Simulation summary

| formula | space group | case | method | remark | calculated band gap [eV] |
|---|---|---|---|---|---|
| Li6BiSb (lithium bismuth antimonide) | Pmmn, #59 | 2:2 superlattice | evGW@r²SCAN | - | 1.2 |
| Zr-Ti-Pt compound ZrTiPt | I4mm, #107 | - | DFT-HSE06 | - | 0.0 |
| Ti2GaN (titanium gallium nitride) | R-3m, #166 | at 20 GPa | DFT-r2SCAN | - | 0.0 |
| Ca2Al2O5 (C2A) | Ima2, #46 | - | DFT-HSE06 | - | 5.3 |
| BaSrPb4Te6 | C2/m | -3.6% uniaxial strain along [010] | DFT-HSE06 | doubtful: the k-points may have missed a band edge, or a crossing of bands | 1.8 |
| LiYPdSn | F-43m | - | QSGW | - | 0.6 |
| Pd-Cu compound Pd3Cu2 | R-3m, #166 | at 8 GPa | DFT-PBEsol | - | 0.0 |
| ordered K1.5Na0.5N2Br | Cm, #8 | - | DFT-HSE06 | - | 0.0 |
| BaCa2Br6 (barium calcium bromide) | P-31m, #162 | uniaxially strained by +2.4% along [0001], zero transverse strain | DFT-HSE06 | - | 5.9 |
| CsMgBeF5 (cesium magnesium beryllium fluoride) | P1, #1 | - | DD-RSH-CAM | - | 13.2 |
| wurtzite-derived Zn3MoN4 | - | - | HISS | - | 4.0 |
| ordered W1.5Mo1.5Al | P-4m2, #115 | - | SOGGA | - | 0.0 |